Calculated properties

BN (space group F-43m), S on N's site next to a vacancy of N, charge +1, spin 1/2, about Cs symmetry, nucleus: B with 4 N at 1.55 to 1.56 Å, 2.48 Å from the atom with the most spin, mean of 3 alike by DFT-HSE06 (remark: a lower, rearranged state exists; in a test radical the isotropic part was over 25% off the all-electron value) → principal ¹¹B hyperfine value (smallest in size) 7.12 MHz, principal ¹¹B hyperfine value (middle in size) 7.36 MHz, principal ¹¹B hyperfine value (largest in size) 10.4 MHz, core-polarization part of the isotropic ¹¹B hyperfine coupling -0.63 MHz